Simulation summary

Calculations on Ge<sub>Cd</sub> in cadmium telluride CdTe (total magnetization (μB): 0 for q = +2, 1 for q = +1) with HSE06 + one-dimensional multiphonon theory (remark: from an extrapolated curve; other routes probably dominate; such values missed their lab check badly, and real capture can be far faster) yield a direct non-radiative multiphonon capture cross-section for electrons at 300 K, defect initially in charge state +2 of 2.3e-16 cm², a direct non-radiative multiphonon capture cross-section for electrons at 150 K, defect initially in charge state +2 of 1.6e-18 cm², a direct non-radiative multiphonon capture cross-section for electrons at 450 K, defect initially in charge state +2 of 2e-15 cm², an electron capture coefficient C<sub>n</sub> at 300 K by direct multiphonon capture, initial charge state +2 of 8.6e-09 cm³/s and an E<sub>a</sub> of the electron capture cross section around 300 K, defect initially in charge state +2 of 0.16 eV.

With HSE06 ΔSCF on r2SCAN+rVV10 geometries, we obtain for a Cl atom (bonded to Ta; Cl-Ta 2.26 Å; one of 2 alike) of intact adsorbed TaCl5 on bare a-InGaZnO<sub>4</sub> surface (θ = 0.86 nm⁻²) (remark: not checked against measurements; one small patch, and a learned potential made the glass; partly dissociated, with a bond stretched by over 18%; a bond of the surface opens) a core-level Cl 2p3/2 binding-energy shift relative to Cl bonded to Ta in gaseous TaCl<sub>5</sub>, a mean over 5 such atoms of -0.60 eV.

With transition-state theory on HSE06-D3(BJ)//r2SCAN+rVV10 with a CCSD(T) cluster correction, we obtain for the reaction O-H* + InMe3 → O-InMe2* + CH4 (first ligand exchange) on OH-terminated 4H-SiC(0001) with one OH per surface Si (lateral cell size 0.98 nm²) (remark: r2SCAN+rVV10 missed its lab check on barriers; on the hexagonally stacked one of this polytype's two terraces) a common logarithm of the reaction rate in s⁻¹ per open site under 1 Torr of reactant gas at 100 °C of 0.0, a common logarithm of the reaction rate in s⁻¹ per open site under 1 Torr of reactant gas at 200 °C of -0.1, a common logarithm of the reaction rate in s⁻¹ per open site under 1 Torr of reactant gas at 300 °C of -0.2, a common logarithm of the reaction rate in s⁻¹ per open site under 1 Torr of reactant gas at 400 °C of -0.2, a log10(k/s⁻¹) from the adsorbed state at 100 °C of 4.5 and a log10(k/s⁻¹) from the adsorbed state at 200 °C of 6.1.

With hybrid DFT (HSE06), we obtain for Pt<sub>i</sub> in CuAu-ordered Ga<sub>0.5</sub>Al<sub>0.5</sub>As (atomically ordered alloy) a distance between Pt and its nearest neighbor Ga in the 0 charge state of 2.39 Å.

Calculations on the recoil ejection of HfCl from the surface of hydroxylated monoclinic HfO2(001), with 7.6 bridging OH per nm², then modified (OH replaced by Cl: 0.9 per nm²) (one trajectory at a recoil energy of 18.21 eV, collective outward-normal kick to HfCl including bridging ligands, 5 Hf-O and 1 Cl-Hf surface bonds, Hf 1.80 Å below the highest atom, 1.06 nm² cell, 0 K) with r2SCAN molecular dynamics (remark: may be off, as the trajectory didn't conserve energy well) yield a potential energy gained by the system at time 140.8 fs of 12.26 eV, a potential energy gained by the system at time 172.3 fs of 11.32 eV, a potential energy gained by the system at time 205.3 fs of 11.12 eV, a potential energy gained by the system at time 242.83 fs of 11.74 eV, a potential energy gained by the system at time 283.3 fs of 11.51 eV and a potential energy gained by the system at time 322.3 fs of 11.70 eV.

With DFT (PBEsol), we obtain for the band of the symmetric Si-C stretch of CH bonded to three Si (mixed with the Si-P stretch of PH2 bonded to Si; one mode per cell) at the reacting site after the step PH3(g) → PH2* + H* (at the two atoms of one dimer (bare Si and bare C)) on clean Si(001)-2×1 (2.4 nm² cell) (remark: the product may have lower forms; less sure, as it couples to atoms that were held) an ω<sub>harm</sub> of 474 cm⁻¹.

Calculations on Ir6 adsorbed on NH<sub>2</sub>-terminated α-cristobalite SiO<sub>2</sub>(101) with 4.9 groups per nm² (most stable configuration found, no reaction with the surface) with DFT (PBEsol) (remark: the same calculation in r2SCAN+rVV10 missed its lab check; may include a change of the surface itself; includes a change of depth between the clusters; rests on an intact structure that is metastable against reacting with the surface; the program warned about an electronic state; the surface is metastable, as it has a lower form) yield a fragmentation energy into adsorbed clusters of 4 and 2 atoms of 3.47 eV.

With r2SCAN ΔSCF, we obtain for an O atom (neighbours Ga at 1.83 Å (which has 4 O), Zn at 1.92 Å (4 O), In at 2.09 Å (6 O)) in amorphous oxide with a metal composition of In:Ga:Zn = 2:3:1 (melt-quench model no. 7, without defects) (remark: not checked against measurements; a learned potential made the glass) a ΔBE(O 1s) relative to the O mean in the defect-free film of -0.07 eV.

With HSE06 on r2SCAN geometries, we obtain for rutile GeO2 (P42/mnm) with Hf on 6.25% of the Ge sites (2.2×10²¹ cm⁻³) (periodic array of neutral dopants, at the undoped r2SCAN lattice, no spin-orbit coupling) (remark: not checked against measurements) a mean position above E<sub>v</sub> of the Hf d level in the conduction band of 6.16 eV, a Hf d-band minimum in the conduction band (relative to E<sub>V</sub>) of 6.04 eV, a top of the Hf d states in the conduction band, measured from the valence band maximum of 6.23 eV, a proportion of states occupied in the conduction-band Hf d level of 0.0 % and a weight on the Hf site of the Hf d level in the CB of 54 %.

Calculations on the elementary step cyclo[C(CF<sub>3</sub>)CHC(CF<sub>3</sub>)OSiHO]* → cyclo[C(CF<sub>3</sub>)CHC(CF<sub>3</sub>)OSiO]* + H* on the Ir(111) surface with RPBE//rev-vdW-DF2 (remark: not checked against measurements) yield a Δ<sub>r</sub>E for separately adsorbed species of -0.06 eV.

Calculations on an extra In atom in amorphous La2Si2O7 (charge +1, mean over cells) with HSE06 on r2SCAN geometries (remark: not checked against measurements; a learned potential made the glass; a lower path may be missing) yield an energy barrier to migrate 10 Å from the most stable site of 2.54 eV.

With G0W0@ωB97X-D3(BJ)//ωB97X-D3(BJ), we obtain for gaseous SiMe2 (name: dimethylsilicon) an E<sub>B</sub> of occupied level 1 (numbered from the HOMO, degenerate levels grouped) of 8.3 eV, an E<sub>B</sub> of occupied level 2 (numbered from the HOMO, degenerate levels grouped) of 11.0 eV, an E<sub>B</sub> of occupied level 3 (numbered from the HOMO, degenerate levels grouped) of 13.9 eV, an E<sub>B</sub> of occupied level 4 (numbered from the HOMO, degenerate levels grouped) of 14.6 eV and an E<sub>B</sub> of occupied level 5 (numbered from the HOMO, degenerate levels grouped) of 15.4 eV.

With r2SCAN-D4//ωB97X-D3(BJ), we obtain for the gas-phase abstraction Si(CH3)3(N(CH3)2) + NH2 → Si(CH2)(CH3)2(N(CH3)2) + NH3 (remark: the same calculation in ωB97M-V missed its lab check on activation energies) an enthalpy barrier at 298 K with respect to the free reactants on the doublet potential energy surface of 6.1 kJ mol⁻¹.

With ωB97M-V/SMD//B3LYP-D4, we obtain for Zn-S bond breaking by H<sub>3</sub>PO<sub>4</sub>(aq) in ZnS modeled as a Zn(OH)(H<sub>2</sub>O)<sub>2</sub>-SH cluster (3 added explicit waters, c(etchant) = 1 mol/L, via initial addition of the new group to the metal) (remark: this method missed its lab check; the metal has fewer neighbors than in many solids, so may react far more easily than its film; the metal may hold too few waters; ωB97M-V's barriers on metals are below measured ones) a gas-phase electronic contribution to the activation free energy at 25 °C of 37.4 kJ mol⁻¹, a continuum solvation component of the Gibbs free energy barrier at 25 °C of 22.1 kJ mol⁻¹, a zero-point vibrational energy (ZPVE) contribution to the Gibbs energy of activation at 25 °C of -5.4 kJ mol⁻¹, a thermal enthalpy part of the Gibbs energy barrier at 25 °C of -0.9 kJ mol⁻¹ and an entropic component of the activation free energy (−TΔS, 25 °C) of 2.3 kJ mol⁻¹.

With ωB97M-V/SMD//B3LYP-D4, we obtain for the reaction of the F⁻ anion with Zr(OH)<sub>3</sub>–OZr(OH)<sub>3</sub> (model compound for ZrO<sub>2</sub>) that cleaves the Zr–O linkage in water (2 added explicit waters, c(etchant) = 1 mol/L, via initial addition of the new group to the metal) (remark: this method missed its lab check; the metal has fewer neighbors than in many solids, so may react far more easily than its film; the metal may hold too few waters; ωB97M-V's barriers on metals are below measured ones; forms with a further bridge, which can be much lower, were left out) a maximum Gibbs energy rise from the reactants or any minimum to a later transition state at 25 °C of 53.6 kJ mol⁻¹ and a log10 of the per-bond transition state theory rate in s⁻¹ at 25 °C in 1 M etchant of 3.4.

Calculations on the aqueous cleavage of the Zn-O bond of Zn(OH)(H2O)2-OIn(OH)2(H2O) (a cluster model of an oxide of In, Ga, Zn or Sn, such as IGZO or ITO) by HF with H3O⁺ (pathway with the new ligand coordinating to the metal first, 3 additional explicit waters, preformed etchant complex at 1 mol/L) with ωB97M-V/SMD//B3LYP-D4 (remark: this method missed its lab check; the change with temperature is unreliable; the metal has fewer neighbors than in many solids, so may react far more easily than its film; the metal may hold too few waters; ωB97M-V's barriers on metals are below measured ones; forms with a further bridge, which can be much lower, were left out) yield a log10 of the per-bond transition state theory rate in s⁻¹ at 80 °C with 1 M preformed etchant complex of 7.5.

Calculations on the Ca<sub>Ga</sub>–F<sub>i</sub> pair in gallium nitride GaN (charge -1, spin 1/2, about C1 symmetry, nucleus: Ga with 4 N at 1.93 to 1.97 Å, 1.97 Å from the atom with the most spin) with DD-PBE0 on HSE06 geometries (remark: the isotropic part lacks core polarization) yield a ⁶⁹Ga isotropic hyperfine coupling of -73.1 MHz and a dipolar hyperfine coupling T(⁶⁹Ga) (A∥ = A<sub>iso</sub> + 2T) of -1.89 MHz.

Calculations on the aqueous acid–base equilibrium [As(C<sub>6</sub>H<sub>4</sub>O<sub>2</sub>)(OH)] ⇌ H⁺ + [AsO(C<sub>6</sub>H<sub>4</sub>O<sub>2</sub>)]⁻ (ligand, in any protonation state: catecholate) with PBE0-D3(BJ)/SMD//B3LYP-D4 with no outer waters and a literature proton hydration energy (remark: the same calculation in ωB97M-V/SMD missed its lab check; the method's mean absolute error on like measurements is 4.1 log units) yield a pKa value at 25 °C of 12.0.

Calculations on S<sub>O</sub> in ordered Hf<sub>0.5</sub>Zr<sub>0.5</sub>O<sub>2</sub> (Pc) (polar orthorhombic phase, Hf and Zr in alternate (001) planes, charge -1, spin 1/2, on the O site with 1 Hf and 2 Zr at a mean 2.11 Å, about C1 symmetry, nucleus: Zr with 7 O at 2.01 to 2.34 Å, 3.83 Å from the atom with the most spin) with r2SCAN on HSE06 geometries (remark: hardly checked against measurements for such a metal; the orbital term is left out, and may be large; the isotropic part lacks core polarization; in a test radical the isotropic part was over 25% off the all-electron value) yield an axial hyperfine parameter b of ⁹¹Zr (defined by A∥ = a + 2b) of 0.94 MHz.

Calculations on the reaction ScBr3(g) + 5/2 SiH3Cl(g) → ScSi(s) + 3/2 SiBr2(g) + 5/2 H2(g) + 5/2 HCl(g) with ωB97M-V with measured sublimation enthalpies and rev-vdW-DF2's formation energy of the solid (remark: this method missed its lab check) yield a heat of reaction at 298 K (ΔH) of 3.96 eV.

With hybrid DFT (HSE06), we obtain for interstitial H near the interface of nitrided SiO2 on Si0.75Ge0.25(110) strained to Si (9.5 Å from interface 1 inside Si<sub>0.75</sub>Ge<sub>0.25</sub>, charge-dependent bonding: 2 Si at +1, 1 Si at -1) (remark: one site in one model; this method missed its lab check) a defect transition level (+1/-1) above E<sub>V</sub> of Si<sub>0.75</sub>Ge<sub>0.25</sub> of 0.50 eV, an energy from the +1/-1 defect transition level up to the Si<sub>0.75</sub>Ge<sub>0.25</sub> CBM of 0.40 eV, an ε(+1/-1) − E<sub>VBM</sub>, a-SiO<sub>2</sub> of 4.26 eV and a CTL (+1/-1) depth below the a-SiO<sub>2</sub> CBM of 3.21 eV.

Calculations on the N<sub>As</sub>–v<sub>As</sub> pair in gallium arsenide GaAs (spin magnetic moments of 1 and 0 μB in charge states 0 and -1, respectively, metastable in charge state 0) with HISS (remark: one charge is never the lowest (negative U); one vibration describes it poorly; from an extrapolated curve; such barriers missed their lab check, and real ones can be far lower) yield a height of the crossing point above the initial-state minimum in the configuration coordinate diagram, hole capture at q = -1 of 0.12 eV.

With B2GP-PLYP-D3(BJ)//ωB97X-D3(BJ), we obtain for the gas-phase dissociative ionization e⁻ + CoCp(C2Me2)(CO) → Co(C2Me2)(CO)⁺ + Cp + 2 e⁻ (C2Me2: 2-butyne) (remark: not checked against measurements) a thermochemical reaction threshold ΔE(0 K) of 10.17 eV.

Calculations on adsorption of CH<sub>4</sub> on InP(100)-(2×2) with P–P dimers, each bonded to one H (adsorbed as the whole molecule, 0.72 per square nanometre) with rev-vdW-DF2//r2SCAN+rVV10 (remark: not checked against measurements) yield a ΔE<sub>ads</sub> (negative means binding) of -0.17 eV.